Computed values

Compound & Symmetry & Functional & Remark & Result \\
\hline
Fe3Pd & Immm & EAM (force field) & without LO-TO splitting & top zone-centre optical mode 305 1/cm \\
tetragonal CoPt$_{12}$Pd$_3$ & P4/mmm, tetragonal & SOGGA & - & net spin moment 0.25 μB/atom \\